Computed values

formula; symmetry; system; functional; result
β-magnesium silicide; -; iridium substitutional on magnesium, sublattice concentration 1/32; DFT (r2SCAN); "lattice parameter a 6.304 angstrom; average distance from the dopant site to its 4 nearest neighbors 2.548 angstrom; relative change in mean atomic volume -1.600 %"
SrRh2B2N; I4/mmm; -; DFT (r2SCAN); "lattice parameter a 3.850 angstrom; lattice parameter c 10.16 angstrom"
body-centered cubic tungsten; -; substitutional antimony atom, sublattice concentration 1/32; DFT (r2SCAN); "lattice parameter a 3.176 angstrom; average distance from the dopant site to its 8 nearest neighbors 2.810 angstrom; relative change in mean atomic volume 0.531 %"
Co2Pt2Cu3; R3m; -; DFT (r2SCAN); "lattice parameter a 2.643 angstrom; lattice parameter c 44.46 angstrom"
thortveitite-type Sc2Ge2O7; C2/m; Er substituting for Sc, 1 in 6; DFT-PBEsol; "lattice parameter a 6.595 angstrom; lattice constant b 8.694 angstrom; lattice parameter c 4.895 angstrom; average distance from the dopant site to its 6 nearest neighbors 2.302 angstrom; relative change in mean atomic volume 0.598 %"
In8PAs7; Pmm2; -; DFT (r2SCAN); "lattice parameter a 4.305 angstrom; lattice constant b 8.611 angstrom; lattice parameter c 12.14 angstrom"
Nb2B3; C2/c; Hf substituting for Nb (12-fold site), 1 in 20; DFT (r2SCAN); "lattice parameter a 3.317 angstrom; lattice constant b 19.50 angstrom; lattice parameter c 3.130 angstrom; average distance from the dopant site to its 12 nearest neighbors 2.468 angstrom; relative change in mean atomic volume 0.381 %"
ordered Ga0.25Al0.75P0.25As0.75; Amm2; germanium substitutional on arsenic (next to 4 Al), sublattice concentration 1/18; DFT (r2SCAN); "lattice parameter a 3.979 angstrom; lattice constant b 7.976 angstrom; lattice parameter c 11.23 angstrom; average distance from the dopant site to its 4 nearest neighbors 2.432 angstrom; relative change in mean atomic volume 0.232 %"
ordered In0.25Ga0.75P0.5Sb0.5; P-4m2; -; DFT (r2SCAN); "lattice parameter a 4.179 angstrom; lattice parameter c 11.80 angstrom"
Sr2RuCo3Ge4; C222; gold substitutional on cobalt (site 2 of 3), sublattice concentration 1/9; DFT (r2SCAN); "lattice parameter a 5.878 angstrom; lattice constant b 5.880 angstrom; lattice parameter c 10.61 angstrom; average distance from the dopant site to its 4 nearest neighbors 2.537 angstrom; relative change in mean atomic volume 2.361 %"
Ta2Se; P4/nmm; tungsten substitutional on tantalum (14-fold site), sublattice concentration 1/16; r2SCAN+D3(BJ); "lattice parameter a 3.362 angstrom; lattice parameter c 9.907 angstrom; average distance from the dopant site to its 14 nearest neighbors 3.002 angstrom; relative change in mean atomic volume -0.394 %"
ordered Mg2.5Zn0.5Ga; P6_3/mmc; copper substitutional on zinc, sublattice concentration 1/6; DFT (r2SCAN); "lattice parameter a 4.605 angstrom; lattice parameter c 17.53 angstrom; average distance from the dopant site to its 5 nearest neighbors 2.530 angstrom; relative change in mean atomic volume -0.627 %"
ordered Mg0.25Zn0.75O; Pmc2_1; nitrogen substitutional on oxygen (site 1 of 4), with 6.25% nitrogen; DFT (r2SCAN); "lattice parameter a 3.228 angstrom; lattice constant b 11.29 angstrom; lattice parameter c 5.215 angstrom; average distance from the dopant site to its 4 nearest neighbors 2.001 angstrom; relative change in mean atomic volume 0.639 %"
zinc germanium arsenide; P-4m2; aluminum substitutional on germanium, sublattice concentration 1/8; DFT (r2SCAN); "lattice parameter a 3.972 angstrom; lattice parameter c 5.699 angstrom; average distance from the dopant site to its 4 nearest neighbors 2.466 angstrom; relative change in mean atomic volume -0.191 %"
ordered Sr0.5Ca0.5Ni2Sn; P-6m2; -; DFT (r2SCAN); "lattice parameter a 4.335 angstrom; lattice parameter c 10.14 angstrom"
WFeIr6; P4/mmm; platinum substitutional on iridium (site 2 of 2), sublattice concentration 1/24; DFT-PBEsol; "lattice parameter a 5.404 angstrom; lattice parameter c 3.825 angstrom; average distance from the dopant site to its 12 nearest neighbors 2.717 angstrom; relative change in mean atomic volume 0.210 %"